Calculated properties

formula; space group; case; theory; remark; result
SnSiGe2; Pmm2; neutral Sn-on-Si antisite (site 3 of 3), 32-atom cell, from the pure elements; hybrid DFT (HSE06); doubtful: it includes the strain energy of another functional's geometry; defect formation energy -0.10 eV
VNbO4; Pbcn; (010) surface, 5.7 Å film; WC; -; net moment 0.33 μB/atom
monoclinic TeAsI; P2_1/m; freestanding sheet, 4 layers thick; r2SCAN+D3(BJ); -; calculated smallest direct gap 1.087 eV
rhombohedral CuNiCo2; R3m; (11-20)-oriented surface, 3.7 Å slab; DFT (PBEsol); -; net moment 1.06 μB/atom
Ag7AuAl2Sb; Cm; -; SOGGA11; -; volume 18.8 Å³/atom
Au3SnSb2; I4/mmm; (100) surface, 6.0 Å film; r2SCAN+SOC; -; density of states within about 0.2 eV of the Fermi level 0.491 states/eV per atom
hexagonal Ga2CoZr6; P-62m; Ta(Zr) (14-fold site), x_Ta = 5.56%; DFT (r2SCAN); -; density of states within about 0.4 eV of the Fermi level 0.983 states/eV per atom
monoclinic Ga2Cs2As2O; C2/m; (1 1 0)-oriented surface, 7.6 Å slab; DFT (PBEsol); -; electron affinity 1.83 eV
Sc2BiTe; R-3m; neutral Bi vacancy, 28-atom cell, from the pure elements; PET-OMAD-S (machine-learned potential); -; defect formation energy 2.96 eV
cubic SnRuVTi; F-43m; (1 1 0)-oriented surface, 4.4 Å slab; PBEsol+DMFT; -; calculated band gap 0.00 eV
Ti6Rh8NiPd; I4/mmm; -; DFT-LDA; doubtful: it includes the strain energy of another functional's geometry; energy of mixing from Ti3Rh4Pd and Ti3Rh4Ni in the P4/mmm structure -3.920 meV/atom
Bi4Si3O12; I-43d; Re substituting for Bi, 1 in 8; DFT (PBEsol); doubtful: the result may have an error that comes from the set-up or the analysis; largest spin moment on one atom 1.146 μB